Computed values

## Nb (Im3̄m), silver impurity atoms dissolved
RPBE on r2SCAN geometries results
remark: the same calculation in r2SCAN missed its lab check on differences between solutes
equilibrium activation energy of diffusion by vacancies, from its most stable site: 3.19 eV